DFT results

Formula	Space group	Theory	Unit cell dimension a [Å]	Cell parameter along the c axis [Å]	Volumetric mass density [g/cm^3]	avg. NN distance r_NN [Å]	Shortest Ag nearest-neighbour distance [Å]	Distance from Ag to its farthest first-shell neighbor [Å]	experiment
KAgC2N2	R-3m	PBEsol	4.181	27.88	2.349	1.588	2.007	2.007	KAgC2N2 (P-31c): density = 2.36 g/cm³ (298 K)